Calculated properties

When an adsorbed Bi4 cluster on fully H-capped 4H-SiC(0001) (one Si–H bond per top-layer Si) (lowest-energy flat-lying configuration) is calculated with r2SCAN+rVV10, the shortest Bi-Bi internuclear distance in the cluster is 2.93 Å, the shortest distance to a surface H atom is 3.19 Å, the net Bader charge of the cluster is 0.07 e, the sum of the Hirshfeld spin moments of the cluster atoms is 0.0 μ_B and the cluster–support adhesion energy, E_adh (gas-phase cluster fixed in the adsorbed geometry as reference, positive for binding) is 0.52 eV.